Calculated properties

When Al<sub>6</sub>As<sub>4</sub>O<sub>15</sub> (P-1) is calculated with HSE06, the theoretical min. direct gap is 5.43 eV.

We ran r²SCAN+U on Ba10HgPtV6O24 (P-3) and found that its theoretical min. direct gap is 1.73 eV and its theoretical energy gap including spin-orbit interaction is 1.24 eV.

We ran r²SCANh on ordered Mg<sub>0.5</sub>Cd<sub>0.5</sub>O (R-3m) and found that its theoretical min. direct gap is 3.37 eV, its theoretical energy gap including spin-orbit interaction is 2.90 eV, its ρ<sub>calc</sub> is 6.32 g/cm^3 and its E<sub>hull</sub> (compound itself excluded from the hull) is 61 meV/atom.

When KTiSiO<sub>4</sub>F (Pna2<sub>1</sub>) is calculated with HSE06, the theoretical min. direct gap is 4.84 eV.

We ran HSE06 on BeTe (F-43m) and found that its theoretical min. direct gap is 4.48 eV. As measured, BeTe (F-43m) has a smallest direct gap of 4.1 eV (zinc blende, 300 K, optical reflection).

We ran HSE06 on PbSnSe2 (P21/c) and found that its theoretical min. direct gap is 1.37 eV.

When CuWTe<sub>2</sub>Cl (P3m1) is calculated with HSE06+D3, the theoretical min. direct gap is 1.43 eV, the ρ<sub>calc</sub> is 8.37 g/cm^3 and the E<sub>hull</sub> (compound itself excluded from the hull) is 28 meV/atom.

When MgGaSiAs<sub>3</sub> (Cc) is calculated with HSE06, the theoretical min. direct gap is 2.24 eV.

When KPrSnSe<sub>3</sub> (P3m1) is calculated with HSE06 (remark: 4f levels left out), the theoretical min. direct gap is 2.40 eV and the theoretical energy gap including spin-orbit interaction is 1.85 eV.

When ZnWN<sub>2</sub> (P6<sub>3</sub>mc) is calculated with HSE06, the theoretical min. direct gap is 1.88 eV, the ρ<sub>calc</sub> is 10.97 g/cm^3 and the E<sub>hull</sub> (compound itself excluded from the hull) is 6 meV/atom.

We ran HSE06 on SnMoO<sub>4</sub> (I4<sub>1</sub>/a) and found that its theoretical min. direct gap is 2.65 eV and its theoretical energy gap including spin-orbit interaction is 2.42 eV.

We ran r2SCAN on BaTi<sub>4</sub>O<sub>9</sub> (Pmmn) and found that its theoretical min. direct gap is 3.47 eV.

When TlEr2TaW2O12 (C2/c) is calculated with PBE0 (remark: 4f levels left out), the theoretical min. direct gap is 6.29 eV.

We ran r2SCAN on Zn2TiGeN4 (Pc) and found that its theoretical min. direct gap is 3.13 eV.

We ran HSE06 on Li<sub>2</sub>Al<sub>2</sub>Ta<sub>2</sub>O<sub>9</sub> (P-3c1) and found that its theoretical min. direct gap is 5.44 eV and its theoretical energy gap including spin-orbit interaction is 5.22 eV.

When Cs<sub>3</sub>AlO<sub>3</sub> (C2/m) is calculated with HSE06, the theoretical min. direct gap is 4.30 eV.